Calculated properties

harmonic transition-state theory on optB88-vdW//rev-vdW-DF2 predicts that the reaction Ir(C2H4)2(Cp)* → Ir(cyclo[CCHCHCHCH])(C2H4)2* + H* on Ir(211) (remark: the same calculation in rev-vdW-DF2 missed its lab check on barriers; an adsorbate's ring lies on the surface, and has nearly left its metal; the barrier may be far too high, as the path may not begin at the reactant's lowest pose; it probably has a faster way to split) has a log10 of the forward rate constant in s⁻¹ (200 °C) of -0.7, a log10 of the forward rate constant in s⁻¹ (300 °C) of 1.4, a log10 of the forward rate constant in s⁻¹ (400 °C) of 3.0 and a log10 of the backward rate constant in s⁻¹ (300 °C, per site at unit coverages) of -5.0.